DFT results

According to PET-OMat-S (machine-learned potential), HgIn4P4Se [R3m] has a bulk modulus of 55 GPa. At the PET-MAD-S 1.6 (machine-learned potential) level, Nb2ZnGa5 [Cmmm, no. 65] shows a Hill shear modulus of 84.49 GPa, a Young's modulus E in the Hill approximation of 203.2 GPa, a ν (Hill average) of 0.203, a longitudinal acoustic velocity (polycrystalline average) of 5.322 km/s, a transverse elastic wave velocity in the polycrystal of 3.250 km/s and a θ_D from the mean sound velocity of 427.9 K. According to PET-MAD-S 1.6 (machine-learned potential), Hf3TaRh2 [P4/mmm, no. 123] has a bulk modulus of 145 GPa. At the r2SCAN+rVV10 level, PtSiS3 [C2/m] shows a cell length a of 14.09 Å, a unit-cell parameter b of 3.434 Å, a c of 9.153 Å, a mass density of 5.079 g/cc, a mean distance to the closest neighbouring atom of 2.183 Å and a cell angle beta (conventional cell) of 109.4 °. According to r²SCAN, Mg2Cd3S5 [R3m] (at 2 GPa) (remark: without LO-TO splitting) has a maximum zone-center phonon frequency (no LO-TO splitting) of 407 1/cm. At the r²SCAN level, Sr2MnPbTe4 [P2/m] shows a mass density of 5.803 g/cc, a mean distance to the closest neighbouring atom of 3.154 Å, a cell length a of 7.908 Å, a unit-cell parameter b of 4.570 Å, a c of 7.954 Å and a cell angle beta (conventional cell) of 109.3 °. At the MVS level, Tl2TiBr6 [C2/m, no. 12] shows a hole conductivity effective mass (directional harmonic mean) of 1.579 m_0. According to SevenNet-0 (machine-learned potential), ordered LaZn0.5Hg2.5Si [Amm2, no. 38] has a highest Γ-point phonon frequency of the simulation cell of 331.5 1/cm and a mixing enthalpy with respect to I4mm LaZn3Si and I4mm LaHg3Si of 11.04 meV atom⁻¹.